- H interstitial in low-density amorphous InGaZnO<sub>4</sub> (5.53 g/cm³), mean across sites: r2SCAN (remark: a learned potential made the glass; not checked against measurements; leaves out levels buried in the valence band, so may be too shallow; some of its traps are shallow in r2SCAN, and may ionise in a larger cell) filled Kohn-Sham defect level relative to the conduction band minimum (charge -1, as a hydroxyl beside two trapped electrons) -0.44 eV
- bimolecular surface reaction of Al(CH<sub>3</sub>)<sub>3</sub> and MoO<sub>2</sub>Cl<sub>2</sub> adsorbates to Al(CH<sub>3</sub>)<sub>3</sub>Cl and MoO<sub>2</sub>Cl adsorbates on the (111) face of molybdenum: harmonic transition-state theory on r²SCAN+rVV10//rev-vdW-DF2 (remark: the same calculation in rev-vdW-DF2 missed its lab check on barriers; only an estimate, as no saddle converged) log10 of the forward rate constant in site⁻¹ s⁻¹ at 200 °C and unit coverages -10.7, log10 of the forward rate constant in site⁻¹ s⁻¹ at 300 °C and unit coverages -6.6, log10 of the forward rate constant in site⁻¹ s⁻¹ at 400 °C and unit coverages -3.7, lg(k<sub>rev</sub>/s⁻¹) at 300 °C, site-normalised, unit coverages 2.3
- Si(001)-(2×1):H surface (termination intact outside the sites involved), gain peak (mostly the symmetric Ge-H stretch of GeH3 bonded to Si) in the infrared difference spectrum (after less before, reacting groups only, field normal to the surface, 20 cm-1 line width) of the step Ge2H6(g) → GeH3* + GeH3* (at the two atoms of one dimer (bare Si and bare Si)), cell area 2.4 nm²: r²SCAN+rVV10 (remark: not checked against measurements; this method's intensities are noisy on Si and Ge, and weak ones by twofold or more; the product may have lower forms) increase in I<sub>IR</sub> per cell, reported as one line of the same peak amplitude 61 km/mol
- pristine (100) facet of HfN, recoil ejection of N from the surface, outermost N atom with 5 N-Hf bonds to the surface, 9.171 eV recoil along the outward surface normal, 0.82 nm² cell, 0 K, single trajectory: r²SCAN molecular dynamics potential energy change at 4.86 fs 0.74 eV, potential energy change at 10.07 fs 2.35 eV, potential energy change at 14.99 fs 4.04 eV, potential energy change at 22.26 fs 6.23 eV, potential energy change at 32.68 fs 7.74 eV, potential energy change at 45.15 fs 8.25 eV
- In-Zn-O in the amorphous phase (In:Zn at. ratio 1:5), O atom (neighbours Zn at 1.84 Å (which has 3 O), Zn at 1.96 Å (4 O), Zn at 1.99 Å (3 O), Zn at 2.03 Å (4 O); 1.88 Å from the defect) at an O vacancy (charge 0; the missing O was bonded to 1 In and 4 Zn; nearest metals Zn at 1.7 Å, Zn at 1.7 Å, In at 2.3 Å, Zn at 2.3 Å and Zn at 2.4 Å): r2SCAN (remark: such values missed their lab check; a learned potential made the glass; it may ionize in a larger cell) C_Q(¹⁷O) -2.71 MHz, asymmetry η<sub>Q</sub> of the quadrupole coupling tensor 0.44
- amorphous multicomponent oxide with In, Ga and Zn cations in a mole ratio of 1:3:6, Zn atom (bonded to 4 O; 3.86 Å from the defect) at an O vacancy holding one H (charge -1; as H on metal; the missing O was bonded to 2 Ga and 1 Zn; nearest metals Ga at 1.8 Å, Zn at 2.0 Å, Ga at 2.4 Å, Zn at 2.5 Å and Zn at 3.1 Å): HSE06 on r²SCAN geometries (remark: such values missed their lab check; a learned potential made the glass; it may ionize in a larger cell; metals trap two of the electrons, and in HSE06 such forms are almost never as stable as charge +1) ⁶⁷Zn C_Q 28.1 MHz
- Ru(EtCp)2 adsorbed on amorphous SiO2 with 2.1 OSiMe3 and 2.1 OH per nm², molecular adsorption, coverage 0.69 nm⁻²: r²SCAN+rVV10 (remark: not checked against measurements; one small patch, and a learned potential made the glass) adsorption energy (negative if bound) -0.84 eV
- Si<sub>0.5</sub>Ge<sub>0.5</sub>(100)(2×1) surface with one hydrogen atom bonded to each end of every dimer, reacted RuO4 (split into O3Ru (on Ge and Si) and O (on Si)), adsorbate coverage of 0.82 per nm²: r²SCAN on r²SCAN+rVV10 geometries (remark: one random arrangement of the alloy; other products may be lower) ΔVL on adsorption with respect to the adsorbate-free substrate 0.28 eV
- transition structure for the gas-phase conversion of CH<sub>3</sub>CH<sub>2</sub>SH and Si(OCH<sub>3</sub>)(OSiH<sub>3</sub>)<sub>3</sub> into Si(OH)(OSiH<sub>3</sub>)<sub>3</sub> and CH<sub>3</sub>CH<sub>2</sub>SCH<sub>3</sub>, singlet path; second reactant: a molecular model of a methoxy group; surface modeled: silica: ωB97X-D3(BJ) absolute frequency of the imaginary mode 736 cm^-1, net Hirshfeld charge on the first reactant moiety -0.13 e
- the reaction SiI3CH2CHCH2* → SiI2CH2CHCH2* + I* on Si-terminated CoSi2(111): optB88-vdW//rev-vdW-DF2 (remark: the same calculation in rev-vdW-DF2 missed its lab check) intrinsic activation energy of the surface step, from the adsorbed reactant 0.54 eV, transition-state energy relative to the gas-phase reactant -0.36 eV
- polar o-phase (Pca21) ZrO<sub>2</sub> (011) film with 8 layers of metal ions and vacuum on both sides, polar along c, added OH⁻/H⁺ ion pairs at 1 per 38 Å² cell, anion on the positive face and cation on the negative: HSE06 on r²SCAN+rVV10 geometries (remark: not checked against measurements; sensitive to the arrangement of H; the k-mesh can miss a band edge) ionization potential E<sub>vac</sub> − E<sub>VBM</sub> at the positively polarized surface 7.68 eV, ionisation potential at the negatively polarised face 6.36 eV, EA (positive polar face) 2.89 eV, electron affinity E<sub>vac</sub> − E<sub>C</sub> on the side with negative bound polarization charge 1.57 eV, calculated E<sub>g</sub> (counting any surface states) 4.79 eV
- single Ru adatom on the Cu(100) surface whose outermost layer is one-quarter Ge: r²SCAN+rVV10 (remark: the adatom is metastable, as it's lower once it enters or rearranges the surface; functionals disagree on its spin; the added element's arrangement is assumed) energy change on exchange with a surface atom -1.475 eV